Calculations on the Zn-Sn compound Zn$_{3}$Sn in I4/mmm, no. 139 with PBE+D3 yield a mean density of states in a window of roughly ±0.2 eV centred on E$_{F}$ of 0.358 states/eV per atom and a mean magnitude of the group velocity on the Fermi surface of 13.56 10⁵ m/s.
Calculations on GeSi$_{3}$ in Pmm2, no. 25 (under an applied pressure of 3 GPa) with DFT-PBEsol (remark: doubtful: the gap is so narrow that the bands may be inverted) yield a directionally averaged hole effective mass (harmonic mean) of 0.190 m_e.
With revTPSS, we obtain for SnGeSi$_{2}$Te$_{8}$ in P3, no. 143 (remark: doubtful: it includes the strain energy of another functional's geometry) a ΔH$_{f}$ of 0.2 eV atom⁻¹.
Calculations on CdSnPSb in R3m, no. 160 (at the lattice parameters of PbSnPSb) with PBE+D3(BJ) yield a mean nearest-neighbour distance of 2.591 Å and a mean Cd-site bond distance (CN = 3) of 2.491 Å.